| Formula | Symmetry | Method | Result |
|---|---|---|---|
| U2Co21B6 (uranium cobalt boride) | Fm-3m | r2SCAN meta-GGA | nearest-neighbour Co–B distance 2.09 Å; Co–Co nearest-neighbor distance 2.40 Å; nearest-neighbour U–Co distance 2.43 Å |
| YCuPO | P4/nmm | r2SCAN meta-GGA | nearest-neighbour Y–O distance 2.23 Å; nearest-neighbour Cu–P distance 2.33 Å |
| Sc-Pd-Al compound Sc3Pd4Al4 | Immm | r2SCAN meta-GGA | nearest-neighbour Pd–Al distance 2.51 Å; nearest-neighbour Sc–Pd distance 2.89 Å |
| RbHgF5 (rubidium mercury fluoride) | C2/m | r2SCAN meta-GGA | nearest-neighbour Hg–F distance 1.93 Å; nearest-neighbour Rb–F distance 2.79 Å |
| Ni-Al compound NiAl4 | C2/c | r2SCAN meta-GGA | nearest-neighbour Ni–Al distance 2.35 Å; Al–Al nearest-neighbor distance 2.56 Å |
| MgPd2As (magnesium palladium arsenide) | Cmcm | r2SCAN meta-GGA | nearest-neighbour Pd–As distance 2.52 Å; nearest-neighbour Mg–Pd distance 2.81 Å |
| C7H10B2O5 | P-1 | r2SCAN+rVV10 | nearest-neighbour H–O distance 0.97 Å; nearest-neighbour C–H distance 1.08 Å; nearest-neighbour B–O distance 1.36 Å; C–C nearest-neighbor distance 1.39 Å; nearest-neighbour C–O distance 1.40 Å |
| Cr2Pd9Pt | P4/mmm | r2SCAN meta-GGA | nearest-neighbour Cr–Pd distance 2.73 Å; Pd–Pd nearest-neighbor distance 2.74 Å; nearest-neighbour Pd–Pt distance 2.75 Å |
| EuOsSi (europium osmium silicide) | P4/nmm | r2SCAN meta-GGA | nearest-neighbour Os–Si distance 2.41 Å; nearest-neighbour Eu–Os distance 3.12 Å |
| tau-Hf3Ni20B6 | - | r2SCAN meta-GGA | nearest-neighbour Ni–B distance 2.08 Å; nearest-neighbour Hf–Ni distance 2.49 Å |
| Na2RuO4 | P21/c | r2SCAN meta-GGA | nearest-neighbour Ru–O distance 1.76 Å; nearest-neighbour Na–O distance 2.32 Å |
| AgAuS2 | P21/c | r2SCAN meta-GGA | nearest-neighbour Au–S distance 2.36 Å; nearest-neighbour Ag–S distance 2.46 Å |